Computed values

formula; system; functional; isotropic hyperfine parameter A_iso of ¹⁴N [MHz]; ¹⁴N dipolar HFCC A_dip (A∥ = A_iso + 2A_dip) [MHz]; ¹⁴N NQCC [MHz]; integrated spin magnetization in the atom's Voronoi volume [electrons]
aluminum nitride; Ti(Al)–Ca(Al) center, charge +1, spin 1/2, about C1 symmetry, nucleus: N with 3 Al at 1.90 to 1.94 Å and 1 Ca at 2.21 Å, with the most spin; PBEsol on HSE06 geometries; 15.3; 25.3; 3.19; 0.537